MoRu (space group R$\bar{3}$m)
functional: rSCAN
remark: doubtful: it includes the strain energy of another functional's geometry
relative energy vs. the P$\bar{3}$m1 polymorph: 10.25 meV/atom

Si$_2$Sn (space group P6/mmm)
functional: PET-OMAD-S (machine-learned potential)
relative energy vs. the P$\bar{3}$m1 polymorph: 157.0 meV/atom

zincblende Si$_{0.5}$Sn$_{0.5}$
functional: GFN1-xTB (tight binding)
relative energy vs. the P$\bar{3}$m1 polymorph: 131.5 meV/atom

La$_2$O$_3$ (lanthanum(III) oxide) (space group P6/mmm), input structure in space group P$\bar{6}$2m
functional: PBE
remark: doubtful: it includes the strain energy of another functional's geometry
relative energy vs. the P$\bar{3}$m1 polymorph: 207.6 meV/atom

ReRu (space group R$\bar{3}$m)
functional: SevenNet-l3i5 (machine-learned potential)
relative energy vs. the P$\bar{3}$m1 polymorph: 22.70 meV/atom

rocksalt cuprous iodide
functional: rSCAN
remark: doubtful: it includes the strain energy of another functional's geometry
relative energy vs. the P$\bar{3}$m1 polymorph: 202.1 meV/atom

TaTi (space group R$\bar{3}$m)
functional: EAM (force field)
relative energy vs. the P$\bar{3}$m1 polymorph: 44.97 meV/atom

BiSe (bismuth monoselenide) (space group P6$_3$/mmc)
functional: GFN1-xTB (tight binding)
relative energy vs. the P$\bar{3}$m1 polymorph: 143.0 meV/atom

BiTe (bismuth monotelluride) (space group R$\bar{3}$m)
functional: PET-MAD-S 1.6 (machine-learned potential)
remark: doubtful: it includes the strain energy of another functional's geometry
relative energy vs. the P$\bar{3}$m1 polymorph: 161.0 meV/atom

zinc-blende SiGe (space group F-43m)
functional: PW91
remark: doubtful: it includes the strain energy of another functional's geometry
relative energy vs. the P$\bar{3}$m1 polymorph: -3.98 meV/atom